{"compound": "LiRh2Si2", "space_group": "P4/mbm, #127", "system": "neutral Li-on-Si antisite defect, 30-atom cell, from the pure elements", "method": "PET-OMAD-S (machine-learned potential)", "energy of formation [eV]": 0.33}
{"compound": "ordered GaSe0.625S0.375", "space_group": "P3m1, #156", "system": "neutral Ga self-interstitial, 48-atom cell, from the pure elements", "method": "MACE-MPA-0+D3(BJ) (machine-learned potential)", "energy of formation [eV]": 0.69}
{"compound": "ZrSnTe", "space_group": "P4/nmm, #129", "system": "neutral Sn vacancy, 24-atom cell, from the pure elements", "method": "LDA", "energy of formation [eV]": 1.20}
{"compound": "ordered In0.75Ga0.25Se0.5S0.5", "space_group": "R3m, #160", "system": "neutral In vacancy (next to 1 Ga and 3 S), 32-atom cell, from the pure elements", "method": "PBE+D3(BJ)", "energy of formation [eV]": 3.25}
{"compound": "Ti5V3Si8", "space_group": "Cmmm, #65", "system": "neutral Si vacancy (next to 4 Si, 6 Ti and 2 V), 32-atom cell, from the pure elements", "method": "PET-OMAD-S (machine-learned potential)", "energy of formation [eV]": 1.86}
{"compound": "yttrium orthoaluminate (YAlO3)", "space_group": "Pnma, #62", "system": "neutral O vacancy (4-fold site), 40-atom cell, from the pure elements", "method": "AM05", "remark": "doubtful: it includes the strain energy of another functional's geometry", "energy of formation [eV]": 6.64}
{"compound": "IrCo", "space_group": "R-3m", "system": "neutral Co-on-Ir antisite, under -1.5% of biaxial strain in the (0001) plane ({111} on the underlying cubic axes), 32-atom cell, Ir-rich", "method": "MACE-MPA-0 (machine-learned potential)", "remark": "not the ground state", "energy of formation [eV]": -0.30}
{"compound": "Hf2Ta3NbN6", "space_group": "P-6m2", "system": "neutral Ta-on-Hf antisite, 48-atom cell, from the pure elements", "method": "PET-OMat-S (machine-learned potential)", "energy of formation [eV]": 1.37}
{"compound": "nickel ditelluride (NiTe2)", "space_group": "Pa-3, #205", "system": "neutral Ni-on-Te antisite defect, 24-atom cell, Te-rich", "method": "PBE", "remark": "doubtful: it includes the strain energy of another functional's geometry", "energy of formation [eV]": 2.32}
{"compound": "KPd2O3", "space_group": "R-3m", "system": "neutral Pd vacancy (6-fold site), 24-atom cell, from the pure elements", "method": "PBEsol", "energy of formation [eV]": 2.52}
{"compound": "pyrite-type SiP2", "space_group": "Pa-3", "system": "neutral Si-on-P antisite, 24-atom cell, P-rich", "method": "PBEsol+D3(BJ)", "remark": "doubtful: it includes the strain energy of another functional's geometry", "energy of formation [eV]": 1.69}
{"compound": "MoTaS4", "space_group": "P-6m2, #187", "system": "neutral interstitial H, 24-atom cell, from the pure elements", "method": "rev-vdW-DF2", "energy of formation [eV]": -0.44}
{"compound": "ordered BiSbSe1.5Te1.5", "space_group": "Cm, #8", "system": "neutral Bi-on-Sb antisite defect (site 1 of 2), 30-atom cell, from the pure elements", "method": "PBE+D3(BJ)", "energy of formation [eV]": -0.27}
{"compound": "In2AlPAs2", "space_group": "Cm, #8", "system": "neutral As-on-Al antisite defect, 30-atom cell, from the pure elements", "method": "PBE+D3(BJ)", "remark": "doubtful: it includes the strain energy of another functional's geometry", "energy of formation [eV]": 2.09}
{"compound": "SiO2", "space_group": "I4/mcm", "system": "neutral O vacancy, 24-atom cell, Si-rich", "method": "r²SCAN+rVV10", "remark": "doubtful: it includes the strain energy of another functional's geometry", "energy of formation [eV]": 1.99}
{"compound": "ordered Ge0.5Si0.5O2", "space_group": "C222_1, #20", "system": "neutral Ge-on-Si antisite defect, 24-atom cell, from the pure elements", "method": "vdW-DF-C09", "remark": "doubtful: it includes the strain energy of another functional's geometry", "energy of formation [eV]": 3.40}
{"compound": "ordered W0.8Mo0.2C", "space_group": "Cm, #8", "system": "neutral C vacancy (site 5 of 5), 30-atom cell, from the pure elements", "method": "PBEsol", "energy of formation [eV]": 2.74}
{"compound": "ordered Ge0.25Sn0.75O2", "space_group": "P2/m, #10", "system": "neutral Sn vacancy (site 1 of 2), 48-atom cell, from the pure elements", "method": "PBEsol", "energy of formation [eV]": 12.54}
{"compound": "BiSc3Se2Te3S", "system": "neutral Se vacancy (next to 2 Bi and 4 Sc) in a sheet, 20-atom cell, from the pure elements", "method": "LDA", "remark": "doubtful: it includes the strain energy of another functional's geometry", "energy of formation [eV]": 3.12}
{"compound": "GeAsSe", "system": "neutral Ge-on-As antisite in a sheet, 24-atom cell, from the pure elements", "method": "PBE+D3(BJ)", "energy of formation [eV]": 0.89}
{"compound": "copper (Cu)", "system": "neutral interstitial O, 27-atom cell, from the pure elements", "method": "MACE-MPA-0 (machine-learned potential)", "energy of formation [eV]": 0.03}
{"compound": "ordered AlP0.4As0.6", "space_group": "R3m, #160", "system": "neutral P vacancy (site 1 of 2), 40-atom cell, from the pure elements", "method": "PBE", "energy of formation [eV]": 3.95}
{"compound": "AuCu2Sn", "space_group": "Amm2, #38", "system": "neutral Sn vacancy (site 2 of 2), 32-atom cell, from the pure elements", "method": "SevenNet-l3i5 (machine-learned potential)", "energy of formation [eV]": 0.34}
{"compound": "ordered Al2P0.5Sb0.5Bi", "space_group": "P3m1, #156", "system": "neutral Sb vacancy, 32-atom cell, from the pure elements", "method": "PBE", "energy of formation [eV]": 2.67}
{"compound": "PbSiCTe", "system": "neutral Te-on-Pb antisite defect in a sheet, 36-atom cell, from the pure elements", "method": "PBEsol", "remark": "doubtful", "energy of formation [eV]": -0.05}
{"compound": "AlBN2", "space_group": "P-4m2, #115", "system": "neutral Al vacancy, under -1.2% of biaxial strain in the (001) plane, 64-atom cell, from the pure elements", "method": "PBE", "remark": "doubtful: it includes the strain energy of another functional's geometry", "energy of formation [eV]": 5.92}
{"compound": "AuCuAl4", "space_group": "Cccm, #66", "system": "neutral Al-on-Cu antisite defect, 36-atom cell, from the pure elements", "method": "PET-MAD-S 1.6 (machine-learned potential)", "energy of formation [eV]": 0.78}
{"compound": "CdInGaSe4", "space_group": "I-4", "system": "neutral Li interstitial, 35-atom cell, from the pure elements", "method": "r2SCAN", "energy of formation [eV]": -0.79}
{"compound": "Cd2MgS3", "space_group": "P3m1, #156", "system": "neutral Mg vacancy, 24-atom cell, from the pure elements", "method": "PET-OMat-S (machine-learned potential)", "energy of formation [eV]": 5.54}
{"compound": "rocksalt tin arsenide", "system": "neutral As-on-Sn antisite defect, 32-atom cell, As-rich", "method": "PBEsol", "energy of formation [eV]": 0.30}
{"compound": "lithium (Li)", "space_group": "Im-3m, #229", "system": "neutral vacancy, 32-atom cell, from the pure elements", "method": "PBE", "energy of formation [eV]": 0.45, "lab value": "Li (bcc, Im-3m): vacancy formation energy 0.48 eV"}
{"compound": "Al2NP", "space_group": "R3m", "system": "neutral P vacancy, under +0.75% of biaxial strain in the (0001) plane (on the ordered crystal's own axes), 28-atom cell, from the pure elements", "method": "PBEsol+D3(BJ)", "remark": "doubtful: it includes the strain energy of another functional's geometry", "energy of formation [eV]": 1.85}